Simulation summary

formula & space group & method & remark & formation energy [eV/atom] \\
\hline
Sc2InSe & R-3m, No. 166 & r²SCAN & - & -1.15 \\
Ca5Mg4Y & P4/mmm, No. 123 & HSE06 & doubtful: it includes the strain energy of another functional's geometry & -0.01 \\
MgScRhPt & F-43m, No. 216 & HSE06 & doubtful: it includes the strain energy of another functional's geometry & -1.13 \\
NaCu4Se2S2 & P3m1 & PET-OMat-S (machine-learned potential) & - & -0.33 \\